[r2SCAN+rVV10] amorphous Ag10Ge17S73 (remark: a learned potential made the glass; this method failed its lab check; its conductivities tend to be low): thermal conductivity at 600 K from Allen-Feldman theory = 0.202 W m⁻¹ K⁻¹